Within r²SCAN+rVV10 on r²SCAN geometries, the recoil ejection of Si from the surface of bare Si(111), with adatoms and rest atoms (2×2) (kick along the outward normal to the Si atom, which has 3 Si-Si bonds to the surface and lies 0.70 Å below the highest atom, 1.54 nm² cell at 0 K) (remark: the same calculation in r2SCAN missed its lab check on differences between elements' cohesive energies) is found to have a rigid dissociation energy for loss of neutral Si (no atoms relaxed) of 6.69 eV.